First-principles data

crystal & symmetry & case & functional & remark & result \\
\hline
MnFeBr4 & - & sheet, +2% uniaxial strain in its plane, at right angles to a shortest lattice vector & DFT (r2SCAN) & doubtful: it includes the strain energy of another functional's geometry & strain energy -27.73 meV per atom \\
CdZnO2 & P-4m2 & +3% shear strain between [110] and [001] & WC & - & strain energy 1.289 meV per atom; shear stress component 1.107 GPa \\
GaTe & - & sheet, +2% uniaxial strain in its plane, at right angles to a shortest lattice vector & PET-MAD-S 1.6+D3(BJ) (machine-learned potential) & - & strain energy 2.557 meV per atom; uniaxial membrane stress (negative in compression) 1.142 N/m \\
CdHgSe2 & P-4m2 & -0.5% biaxial strain in the (001) plane & DFT (PBE) & - & strain energy 0.174 meV per atom; average in-plane normal stress (+ tensile, − compressive) -0.177 GPa \\
tetragonal rutile SnO2 & - & +2% uniaxial strain along [100], other dimensions held & MACE-MPA-0 (machine-learned potential) & - & strain energy 3.336 meV per atom; stress along the uniaxial loading direction (positive for tension) 4.199 GPa \\
In4S5Se & C2 & +0.5% uniaxial strain along [100] & DFT (LDA) & - & strain energy 0.124 meV per atom; stress along the uniaxial loading direction (positive for tension) 0.365 GPa \\
α-Li2O & - & +3.6% biaxial strain in the (110) plane & PBE+D3 & - & strain energy 11.67 meV per atom; average in-plane normal stress (+ tensile, − compressive) 5.946 GPa \\
TaNb3P4 & C2 & +2.25% uniaxial strain along [100], other dimensions held & DFT (PBEsol) & - & strain energy 10.52 meV per atom; stress along the uniaxial loading direction (positive for tension) 9.692 GPa \\
chalcopyrite CuInTe2 & - & +1.5% biaxial strain in the (100) plane & DFT (PBEsol) & - & strain energy 2.179 meV per atom; average in-plane normal stress (+ tensile, − compressive) 0.811 GPa \\
Mg4Zn4S5Se3 & R3m & -3% biaxial strain in the (0001) plane, other dimensions held & SevenNet-0 (machine-learned potential) & - & strain energy 18.19 meV per atom; average in-plane normal stress (+ tensile, − compressive) -4.486 GPa \\
K2TaNbO6 & P4mm & +1.5% uniaxial strain along [100] & DFT (PBE) & - & strain energy 2.790 meV per atom; stress along the uniaxial loading direction (positive for tension) 4.654 GPa \\
SnSTe & - & 2D sheet, +0.5% biaxial strain in its plane & SevenNet-0 (machine-learned potential) & - & strain energy -0.299 meV per atom; mean in-plane stress (σ_xx + σ_yy)/2 (negative in compression) 0.435 N/m \\
Tl8C4Te2SeS & R3m & +2% biaxial strain in the (11-20) plane, other dimensions held & hybrid DFT (HSE06) & doubtful: it includes the strain energy of another functional's geometry & strain energy -25.98 meV per atom \\
Ca3AsSb & Pmm2 & +1% biaxial strain in the (001) plane & LAK & - & strain energy 1.638 meV per atom; average in-plane normal stress (+ tensile, − compressive) 0.670 GPa \\
MgI2 & #166 & +3% biaxial strain in the (0001) plane, other dimensions held & PET-OMat-S+D3(BJ) (machine-learned potential) & - & strain energy 11.12 meV per atom; average in-plane normal stress (+ tensile, − compressive) 1.627 GPa \\
HfTi6N7 & #12 & -1.6% uniaxial strain along [001] & SevenNet-0 (machine-learned potential) & - & strain energy 1.787 meV per atom; stress along the uniaxial loading direction (positive for tension) -3.569 GPa \\
AlN & F-43m & +2% biaxial strain in the (111) plane & PET-OMAD-S (machine-learned potential) & - & strain energy 11.82 meV per atom; average in-plane normal stress (+ tensile, − compressive) 8.654 GPa \\
willemite-II Si3N4 & - & +1.5% biaxial strain in the (111) plane & BLYP & - & strain energy 7.842 meV per atom; average in-plane normal stress (+ tensile, − compressive) 8.067 GPa \\
Bi3Te2Se & #156 & -4.5% uniaxial strain along [1-100] & DFT (LDA) & - & strain energy 11.66 meV per atom; stress along the uniaxial loading direction (positive for tension) -2.575 GPa \\
GeSb2Se4 & - & 2D sheet, -2% biaxial strain in its plane & rev-vdW-DF2 & - & strain energy 6.639 meV per atom; mean in-plane stress (σ_xx + σ_yy)/2 (negative in compression) -2.722 N/m \\
ZnMn2Se4 & #227 & +2.4% biaxial strain in the (001) plane, other dimensions held & MACE-MPA-0 (machine-learned potential) & - & strain energy 8.599 meV per atom; average in-plane normal stress (+ tensile, − compressive) 2.530 GPa \\
L12 PdCu3 & Pm-3m & +2% biaxial strain in the (001) plane & PET-OMat-S (machine-learned potential) & - & strain energy 4.113 meV per atom; average in-plane normal stress (+ tensile, − compressive) 2.371 GPa \\
TiTaAl6 & P4/mmm & -1% biaxial strain in the (001) plane & PET-MAD-S 1.6 (machine-learned potential) & - & strain energy 2.749 meV per atom; average in-plane normal stress (+ tensile, − compressive) -2.902 GPa \\
2H-WSe2 & - & -4.5% biaxial strain in the (0001) plane & PBE+D3(BJ) & - & strain energy 65.39 meV per atom; average in-plane normal stress (+ tensile, − compressive) -12.64 GPa \\